ordered In0.8Ga0.2As0.2Sb0.8 (Imm2), under biaxial strain of +0.8% in the (001) plane / DFT-r2SCAN / cell volume per atom 33 Å^3/atom